Computed values

We ran r²SCAN+rVV10 on PbCPH6Br3 (Pm) and found that its m$_h$* at 4° from [10$\bar{1}$] is 0.23 m_e, its hole effective mass along the b axis is 0.24 m_e and its m$_h$* at 4° from [101] is 0.27 m_e.